At the r2SCAN level, a neutral Al vacancy in Ag2Al2SeS3 (C2) (Al-rich) shows a defect formation energy (no ionic relaxation) of 6.31 eV.